Simulation summary

When an O atom (bonded to 2 In and 2 Zn; 3.41 Å from the defect) at interstitial H (charge -1; as a hydroxyl; nearest metals Zn at 2.3 Å, Ga at 2.4 Å, Zn at 2.6 Å, Ga at 2.7 Å and Zn at 2.7 Å) in amorphous InGaZnO4 is calculated with LAK on r2SCAN geometries (remark: such values missed their lab check; a learned potential made the glass; the structure isn't a minimum in HSE06; it may ionize in a larger cell; metals trap two of the electrons, and in HSE06 such forms are almost never as stable as charge +1; includes a lasting rearrangement of the glass), the ¹⁷O quadrupole coupling constant (C_Q) is 1.67 MHz. When an O atom (bonded to 3 Ga; 3.03 Å from the defect) at an O vacancy (charge 0; the missing O was bonded to 1 In and 2 Ga; nearest metals Ga at 1.6 Å, Ga at 1.7 Å, In at 2.2 Å, In at 3.3 Å and Ga at 3.5 Å) in amorphous oxide of In and Ga in the atomic ratio 1:2 is calculated with r2SCAN (remark: such values missed their lab check; a learned potential made the glass), the ¹⁷O quadrupole coupling constant (C_Q) is 5.92 MHz and the asymmetry ηQ of the quadrupole coupling tensor is 0.43. We ran r2SCAN with semicore states on an O atom (bonded to 2 In and 2 Zn at 1.94 to 2.22 Å) in amorphous InGaZnO_x (In/Ga/Zn molar ratio 3/1/2) (melt-quench model no. 5, without defects) (remark: such values missed their lab check; a learned potential made the glass) and found that its ¹⁷O quadrupole coupling constant (C_Q) is 3.36 MHz. We ran r2SCAN on an O atom (bonded to 1 In and 2 Ga; 3.68 Å from the defect) at an O vacancy (charge +2; the missing O was bonded to 1 In, 1 Ga and 1 Zn; nearest metals In at 2.4 Å, Zn at 2.4 Å, Ga at 3.2 Å, Ga at 3.3 Å and In at 3.4 Å) in amorphous InGaZnO_x (In/Ga/Zn molar ratio 1/3/2) (remark: such values missed their lab check; a learned potential made the glass; includes a lasting rearrangement of the glass) and found that its ¹⁷O quadrupole coupling constant (C_Q) is 5.89 MHz and its asymmetry ηQ of the quadrupole coupling tensor is 0.33.